PET-OMAD-S (machine-learned potential) predicts that Ba4SSe3 (P4/mmm) has a formation energy per atom of -2.04 eV/atom.
HSE predicts that PtGaF6 (C2/m) has a calculated electronic band gap of 0.00 eV.